Relaxed structures from a DFT study of the reaction Rh(acac)(cod)* → Rh(acac)* + cod* on Rh(111) precovered with 23.5 B per nm²

They can include metastable forms and reference structures, such as a clean host or a free molecule. Learned potentials proposed many of the starting structures, and made any amorphous part.

A slab (B37Rh100), relaxed in rev-vdW-DF2 with the first 50 atoms held:
137
Lattice="13.4753 0 0 -6.7377 11.67 0 0 0 27.5" pbc="T T F"
Rh 0 1.556 6
Rh 2.695 1.556 6
Rh 5.39 1.556 6
Rh 8.085 1.556 6
Rh 10.78 1.556 6
Rh -1.347 3.89 6
Rh 1.348 3.89 6
Rh 4.043 3.89 6
Rh 6.738 3.89 6
Rh 9.433 3.89 6
Rh -2.695 6.224 6
Rh 0 6.224 6
Rh 2.695 6.224 6
Rh 5.39 6.224 6
Rh 8.085 6.224 6
Rh -4.043 8.558 6
Rh -1.347 8.558 6
Rh 1.348 8.558 6
Rh 4.043 8.558 6
Rh 6.738 8.558 6
Rh -5.39 10.892 6
Rh -2.695 10.892 6
Rh 0 10.892 6
Rh 2.695 10.892 6
Rh 5.39 10.892 6
Rh 1.348 0.778 8.2
Rh 4.043 0.778 8.2
Rh 6.738 0.778 8.2
Rh 9.433 0.778 8.2
Rh 12.128 0.778 8.2
Rh 0 3.112 8.2
Rh 2.695 3.112 8.2
Rh 5.39 3.112 8.2
Rh 8.085 3.112 8.2
Rh 10.78 3.112 8.2
Rh -1.347 5.446 8.2
Rh 1.348 5.446 8.2
Rh 4.043 5.446 8.2
Rh 6.738 5.446 8.2
Rh 9.433 5.446 8.2
Rh -2.695 7.78 8.2
Rh 0 7.78 8.2
Rh 2.695 7.78 8.2
Rh 5.39 7.78 8.2
Rh 8.085 7.78 8.2
Rh -4.043 10.114 8.2
Rh -1.347 10.114 8.2
Rh 1.348 10.114 8.2
Rh 4.043 10.114 8.2
Rh 6.738 10.114 8.2
Rh 5.381 0.004 10.341
Rh 4.032 2.347 10.345
Rh 0.003 9.343 10.331
Rh 6.721 11.632 10.341
Rh 8.093 0.01 10.376
Rh 10.78 0.004 10.415
Rh -1.347 2.342 10.355
Rh 1.349 2.343 10.353
Rh 6.735 2.348 10.378
Rh 9.438 2.329 10.386
Rh -2.696 4.671 10.368
Rh -0.008 4.664 10.401
Rh 2.683 4.667 10.356
Rh 5.383 4.67 10.381
Rh 8.069 4.665 10.399
Rh -4.043 7.002 10.38
Rh -1.359 7.005 10.355
Rh 1.338 7.006 10.363
Rh 4.048 6.993 10.379
Rh 6.733 6.991 10.376
Rh -2.664 9.333 10.364
Rh 2.697 9.344 10.361
Rh 5.392 9.335 10.376
Rh 8.072 9.323 10.359
Rh -4.046 11.667 10.386
Rh 0.041 1.476 12.437
Rh 5.365 1.554 12.505
Rh 9.432 3.836 12.543
Rh 0.004 6.204 12.547
Rh -4.032 8.589 12.523
Rh -0.049 10.983 12.544
Rh 4.027 3.902 12.557
Rh 2.7 6.256 12.603
Rh 3.99 8.523 12.578
Rh 1.374 8.575 12.577
Rh -5.394 10.854 12.633
Rh 8.077 1.615 12.654
Rh 10.815 1.586 12.739
Rh 5.351 6.222 12.695
Rh 8.145 6.238 12.677
Rh -2.697 6.284 12.724
Rh 6.725 8.537 12.695
Rh -1.366 8.609 12.715
Rh 5.409 10.827 12.739
Rh -2.73 10.912 12.659
Rh 2.659 1.557 12.783
Rh -1.38 3.891 12.839
Rh 1.283 3.887 12.777
Rh 2.674 10.962 12.841
Rh 6.761 3.913 12.89
B -0.012 9.503 13.982
B -0.878 2.323 14.066
B 2.698 4.814 14.149
B 10.448 4.66 14.178
B 1.284 5.696 14.193
B 1.543 0.44 14.328
B 6.842 0.668 14.264
B 5.402 3.006 14.333
B 8.746 4.742 14.3
B 8.233 8.264 14.271
B 2.925 9.38 14.29
B 3.712 0.473 14.372
B 11.848 0.598 14.395
B 0.982 2.282 14.438
B -1.532 5.358 14.396
B 7.133 7.099 14.407
B -1.453 7.154 14.434
B 0.217 7.831 14.438
B 5.455 7.768 14.414
B -2.706 8.198 14.405
B 4.731 9.208 14.421
B 1.061 10.746 14.382
B 8.516 0.644 14.524
B 10.127 0.639 14.533
B 3.939 2.162 14.482
B 5.42 4.705 14.501
B -4.072 10.799 14.502
B 4.171 10.751 14.462
B 2.402 3.096 14.577
B 7.248 5.345 14.557
B 5.346 1.276 14.686
B -0.041 1.027 14.756
B 3.922 3.851 14.788
B -0.137 6.222 14.836
B 1.365 9.046 14.812
B -3.962 9.162 14.756
B 5.84 6.233 14.922
